Within r²SCAN+rVV10, BaLi4Sb2 (space group R-3m, rhombohedral) is found to have a magnetic moment per atom of 0.0 μ_B/atom.
TeSe (space group P3_121, trigonal) was studied in optB86b-vdW, where its magnetic moment per atom equals 0.0 μ_B/atom.
Nb4LaO6 (space group P4/mmm, tetragonal) was studied in PBEsol+DMFT at 600 K, paramagnetic, where its m*/m_band (DMFT) equals 1.16, its DMFT-calculated electronic heat capacity coefficient per f.u. equals 16.5 mJ/(mol K²), its instantaneous local moment from dynamical mean-field theory equals 1.574 Bohr magnetons, its long-time local moment from DMFT equals 0.20 Bohr magnetons and its DMFT gap in the paramagnetic phase equals 0.0 eV.
Within G0W0 with the Wannier-Mott model (from r²SCAN), CdLuCsTe3 (space group Cmcm, orthorhombic) (remark: with the binding by the Wannier-Mott model) is found to have a calculated G0W0+BSE optical gap of 2.72 eV and an energy of the lowest-lying direct excitonic state at the G₀W₀+BSE level of 2.77 eV.
Within DFT-r2SCAN, PtNi3Si4 (space group P2_1/m, monoclinic) is found to have a modulus of rigidity of 92 GPa and a Young's modulus of elasticity of 236 GPa.
Within r²SCAN+rVV10, the (11-2) surface of TlSeS (space group C2/c) is found to have a surface energy γ of 0.3 J m-2.
ScAuO2 (space group P6_3/mmc, hexagonal) was studied in derived from the RPA on the volume (on r²SCAN's orbitals), where its theoretical density from the RPA equilibrium volume equals 8.202 g/cm³.
Within r²SCAN+rVV10, the (21-30) face of BiTlPt2 (space group P-6m2, hexagonal) is found to have a surface energy γ of 1.1 J m-2.
Within r²SCAN+rVV10, the (102) face of ordered GaSb0.5P0.5 (space group I-42d, tetragonal) is found to have a surface energy γ of 0.8 J m-2.
honeycomb-ordered Ni2Na3SbO6 was studied in r²SCAN+U, where its spin-spiral energy gain over the lowest collinear state equals 0.0 meV per magnetic atom, its fraction of the spin-twist energy cost canceled by competing exchange interactions equals 5 %, its spin-spiral turn angle between the closest neighbors that turn, measured from collinear alignment equals 0.00 ° and its turn angle per unit length of the magnetic spiral equals 0 ° per nm.
Within DFT-HSE06, Ga2Sr3O6 (space group C2/c, monoclinic) is found to have a calculated direct gap E_g^dir of 3.96 eV.
Within PBEsol+DMFT at 600 K with a fixed double counting, paramagnetic, GaMnB (space group Cmmm, orthorhombic) is found to have a DMFT gap in the paramagnetic phase of 0.0 eV, a m*/m_band (DMFT) of 2.18, a DMFT-calculated electronic heat capacity coefficient per f.u. of 12.7 mJ/(mol K²), a largest instantaneous local magnetic moment along one axis from DMFT of 2.12 Bohr magnetons and a largest long-lived local moment along one axis in paramagnetic DMFT of 0.93 Bohr magnetons.